{"compound": "lanthanum copper sulfide (LaCuS2)", "space_group": "P21/c", "system": "Cl-for-S substitution, 4e site, x = 0.42, y = 0.12, z = 0.72, in the growth limit that most favours the defect", "method": "r2SCAN with HSE06 band edges", "remark": "further charges may be stable", "charge-state +1 formation energy (EF at the VB maximum) [eV]": -0.24, "charge-state -1 formation energy (EF at the VB maximum) [eV]": 3.93}
{"compound": "orthorhombic Ca2Si", "space_group": "Pnma", "system": "self-trapped hole (STH)", "method": "r2SCAN", "remark": "no self-trapped carrier was found", "polaron binding energy [eV]": 0.00}
{"compound": "NaPb2IO6", "space_group": "P21/c", "system": "(100)-oriented surface, terminated by a half-occupied layer of Na over O, from the bulk band edges", "method": "r2SCAN", "E_vac − E_CBM [eV]": 1.66}
{"compound": "beta-V2N", "space_group": "P-31m", "system": "dilute Al solute", "method": "r2SCAN", "remark": "it replaces V; with a chemical potential of -0.57 eV for the replaced atom", "ΔH_sol (elemental solute reference) [eV]": 0.69}
{"compound": "Tl2CdGeTe4", "space_group": "I-42m", "system": "(100)-oriented surface, terminated by 2 Te over Tl2CdGe", "method": "r2SCAN+rVV10", "shift of the outer Te atoms toward the vacuum, relative to the slab midplane [Å]": 0.01}
{"compound": "bismuth manganese gallium oxide (BiMnGaO5)", "space_group": "Pbam", "system": "(100)-oriented surface, terminated by BiO2 over GaO2", "method": "r2SCAN+U", "half the trace of the surface stress tensor (tensile positive) [N/m]": -0.9}
{"compound": "zinc-blende GaP", "system": "Si-for-P substitution", "method": "r2SCAN with HSE06 band edges", "number of unpaired electrons (q = 0)": 1, "number of unpaired electrons (q = -1)": 0.00}
{"compound": "YO(NO3)", "space_group": "Pcca", "method": "r2SCAN+rVV10", "E_exf per unit area [meV Å⁻²]": 21.4, "exfoliation energy E_exf [meV atom⁻¹]": 27, "monolayer ionization energy [eV]": 8.26, "depth of the monolayer conduction band minimum below the vacuum level [eV]": 4.75}
{"compound": "strontium niobium oxide (Sr3Nb2O8)", "space_group": "R-3m", "system": "(01-12)-oriented surface, terminated by O over SrO, from the bulk band edges", "method": "r2SCAN", "ionization potential (IP) [eV]": 6.17}
{"compound": "BaAu2GeS4", "space_group": "C2221", "system": "(010)-oriented surface, terminated by Ba over 2 S", "method": "r2SCAN", "half the trace of the surface stress tensor (tensile positive) [N/m]": 0.2}
{"compound": "4H-SiC", "space_group": "P63mc", "system": "B on C's site next to Be on Si's site", "method": "r2SCAN", "remark": "B_C–Be_Si can rearrange into a lower defect", "E_bind (isolated defects minus complex) for B_C^0 + Be_Si^- -> (B_C–Be_Si)^- [eV]": 1.45, "E_bind (isolated defects minus complex) for B_C^- + Be_Si^- -> (B_C–Be_Si)^2- [eV]": 0.18, "E_bind (isolated defects minus complex) for B_C^- + Be_Si^2- -> (B_C–Be_Si)^3- [eV]": -1.64}
{"compound": "Ba-Mg-Bi compound BaMg5Bi4", "space_group": "P-3m1", "system": "Mg self-interstitial, in the growth limit that most favours this defect", "method": "r2SCAN+rVV10 with HSE06 band edges", "remark": "further charges may be stable", "formation energy with the Fermi level at midgap [eV]": 0.41}
{"compound": "HfOS", "space_group": "P213", "system": "antisite S on the O sublattice, in the growth limit that most favours this defect", "method": "r2SCAN with HSE06 band edges", "remark": "further charges may be stable", "formation energy with the Fermi level at midgap [eV]": 1.59}
{"compound": "hafnium titanium oxide (HfTiO4)", "space_group": "I41/a", "system": "(101)-oriented surface, terminated by O over Hf, from the bulk band edges", "method": "r2SCAN", "ionization potential (IP) [eV]": 6.36}
{"compound": "magnesium beryllium selenide (MgBeSe2)", "space_group": "I-42d", "system": "Se vacancy, in the growth limit that most favours this defect", "method": "r2SCAN with HSE06 band edges", "remark": "further charges may be stable", "charge-state +2 formation energy (EF at the VB maximum) [eV]": -1.11, "charge-state +1 formation energy (EF at the VB maximum) [eV]": 0.66, "charge-state 0 formation energy (EF at the VB maximum) [eV]": 2.70, "charge-state -1 formation energy (EF at the VB maximum) [eV]": 6.33, "charge-state -2 formation energy (EF at the VB maximum) [eV]": 9.96, "charge-state -3 formation energy (EF at the VB maximum) [eV]": 14.56}
{"compound": "barium titanium molybdenum oxide (Ba5Ti4MoO15)", "space_group": "Cmmm", "system": "(110)-oriented surface, terminated by O (out of TiO2) over O (out of BaO), MoO (out of MoO2), Ba (out of BaO) and TiO2 and, on the other side, terminated by O (out of BaO) over O (out of MoO2), Ba (out of BaO), TiO (out of TiO2) and BaO", "method": "r2SCAN", "γ_avg [J/m2]": 1.41, "average tensile surface stress (τ11 + τ22)/2 [N/m]": 0.2}
{"compound": "K2TiO3", "space_group": "Cmcm", "system": "K vacancy", "method": "r2SCAN with HSE06 band edges", "remark": "further charges may be stable", "no-phonon line energy for electron trapping by the defect in charge state 0 [eV]": 4.21, "Franck–Condon shift for electron capture at charge 0 [eV]": 1.02, "average phonon energy for electron capture in charge state 0 [meV]": 65, "lower bound on the Huang–Rhys factor S for electron capture in charge state 0": 15.8, "classical electron capture barrier ΔEb (initial charge 0) [eV]": 2.48, "luminescence band maximum for radiative capture of an electron by the defect with charge 0 [eV]": 3.19}
{"compound": "Ba-Sr-Au compound Ba7SrAu3", "space_group": "P3m1", "method": "r2SCAN+rVV10", "calculated single-layer band gap [eV]": 0.00}
{"compound": "magnesium vanadium oxide (MgV2O5)", "space_group": "Cmcm", "system": "(001)-oriented surface, terminated by O over V, from the bulk band edges", "method": "HSE06", "ionization potential (IP) [eV]": 6.41}
{"compound": "α-AgGaO2", "space_group": "R-3m", "system": "O vacancy", "method": "DD-RSH-CAM", "remark": "further charges may be stable", "double donor level (+/2+) above Ev [eV]": 1.43, "double donor level (+/2+) below Ec [eV]": 1.21, "donor level (0/+) above Ev [eV]": 1.97, "donor level (0/+) below Ec [eV]": 0.66}
{"compound": "rhodium boride (Rh5B4)", "space_group": "P63/mmc", "system": "(10-11)-oriented surface, terminated by Rh over Rh (out of RhB), B, B, B (out of RhB), Rh, B and Rh", "method": "r2SCAN", "E_vac − EF [eV]": 4.64}
{"compound": "chalcopyrite MgSiAs2", "system": "C-for-As substitution", "method": "r2SCAN with HSE06 band edges", "remark": "further charges may be stable", "acceptor level (−/0) above Ev [eV]": 0.19, "acceptor level (−/0) below Ec [eV]": 1.62}
{"compound": "wurtzite AlN", "system": "Ge_i migration, neutral charge state", "method": "r2SCAN", "remark": "this method missed its lab check", "Em in the (0 0 1) plane [eV]": 1.10}
{"compound": "Li8N2Te", "space_group": "I41md", "system": "Eu on Li's site, site 8b at 0 0.15 0.18", "method": "r2SCAN with HSE06 band edges", "double donor level (+/2+) above Ev [eV]": 0.93, "double donor level (+/2+) below Ec [eV]": 2.45, "donor level (0/+) above Ev [eV]": 3.13, "donor level (0/+) below Ec [eV]": 0.26}